Calculated properties

(110) cubic Sr3CdO4 surface [Pm-3m, cubic] by r2SCAN → surface energy 0.86 J/m2
(100) orthorhombic Sc6MgIr5 surface [Immm, orthorhombic] by r2SCAN → surface energy 1.73 J/m2
(210) cubic Ti3Pt surface [Pm-3n, cubic] by r2SCAN → surface energy 2.20 J/m2
(103) tetragonal Cu3InTe4 surface [P-4m2, tetragonal] by r2SCAN+rVV10 → surface energy 0.47 J/m2
(010) orthorhombic Bi2Fe4O9 surface [Pbam, orthorhombic] by r2SCAN+U → surface energy 0.78 J/m2
(210) cubic HfIr2Zn surface [Fm-3m, cubic] by r2SCAN → surface energy 2.52 J/m2
(011) brownmillerite-type dicalcium aluminate surface by r2SCAN+rVV10 (remark: may be polar) → surface energy 1.87 J/m2
(131) orthorhombic YNiSi2 surface [Cmcm, orthorhombic], no spin by r2SCAN → surface energy 1.43 J/m2